DFT results

amorphous SiO2 with 4.1 OH per nm², reaction O-H* + SiHCl3 → O-SiCl3* + H2 (first ligand exchange), 1.45 nm² cell by transition-state theory on HSE06-D3(BJ)//r2SCAN+rVV10 with a ωB97M-V cluster correction (remark: r2SCAN+rVV10 missed its lab check on barriers; one patch of a glass that a learned potential made) → log10 of the reaction rate per free site (s⁻¹) from the gas phase at 1 Torr and 100 °C -8.7, log10 of the reaction rate per free site (s⁻¹) from the gas phase at 1 Torr and 200 °C -6.7, log10 of the reaction rate per free site (s⁻¹) from the gas phase at 1 Torr and 300 °C -5.5, log10 of the reaction rate per free site (s⁻¹) from the gas phase at 1 Torr and 400 °C -4.5, decadic logarithm of the unimolecular rate constant (s⁻¹) for reaction of the adsorbed complex at 100 °C -6.9, decadic logarithm of the unimolecular rate constant (s⁻¹) for reaction of the adsorbed complex at 200 °C -3.1
the reaction BCl3* → BCl2* + Cl* on Mo(321) precovered with 23.4 B per nm², 1.11 nm² cell by harmonic transition-state theory on RPBE//rev-vdW-DF2 (remark: the surface itself rearranges; the layer rearranges into a lower form than its reference; the layer has a lower arrangement that the search missed; the saddle has no imaginary mode on a rigid slab; counts from the reactant's rearranged layer) → log10 of the site-normalized backward rate constant in s⁻¹ at unit coverages, 300 °C 7.1
amorphous HfO2 on amorphous In3GaZn2O8, In atom (bonded to 5 O at 2.06 to 2.16 Å; 2.6 Å from the defect's centre; 3.2 Å into the amorphous In3GaZn2O8 from the interface) at N on O's site with added H (charge +2; 1.6 Å into the amorphous In3GaZn2O8 from the interface) in a stack by PBEsol ΔSCF on HSE06 geometries (remark: atoms' shifts narrowly missed their lab check; one small model of the interface; includes a wider rearrangement of the stack; a lower structure may be missing) → In 3d core-level shift with respect to the mean binding energy in the interior of a-In3GaZn2O8 without the defect 0.28 eV, initial-state contribution to the In 3d core-level shift relative to the mean line position inside defect-free amorphous In3GaZn2O8 0.30 eV, screening contribution to the In 3d binding-energy shift with respect to the average inside the a-In3GaZn2O8 without the defect -0.02 eV
XeF2 on amorphous Al2O3 with 7.2 OH/nm², molecularly adsorbed at 0.90 per nm² by rev-vdW-DF2//r2SCAN+rVV10 (remark: not checked against measurements; one small patch, and a learned potential made the glass; the surface is metastable, as it has a lower form; at best metastable, as a reacted form is lower in r2SCAN+rVV10) → adsorbate binding energy E_b (more negative = stronger binding) -0.76 eV